| crystal | symmetry | case | theory | remark | result |
|---|---|---|---|---|---|
| hydroxylated monoclinic HfO2(-111), with 2.3 terminal OH, 2.3 bridging OH and 2.3 H2O per nm² | - | Zr atom (in C6H18N3Zr; bonded to 3 N, and to 2 O of the surface) of the adsorbed product of the step O-H* + Zr(NMe2)4 → O-Zr(NMe2)3* + HNMe2, coverage 0.76 per nm² | r²SCAN+rVV10 | the product may have lower forms | min. Zr-N bond distance 2.06 Å; max. Zr-N bond distance 2.19 Å; shortest Zr–O bond length to the surface 2.10 Å; distance from Zr to the farthest surface O atom bonded to it 2.24 Å; height z (z = 0 at the top heavy atom of the adsorbate-free surface) 0.8 Å |
| α-quartz SiO2 | P3221 | Re on Si's site, charge 0, spin 1/2, about C2 symmetry, nucleus: O with 1 Si at 1.63 Å and 1 Re at 1.86 Å, 1.86 Å from the atom with the most spin, mean of 2 alike | r²SCAN on HSE06 geometries | - | ¹⁷O quadrupole coupling constant -3.67 MHz; net spin within the atom's Voronoi cell 0.058 electrons |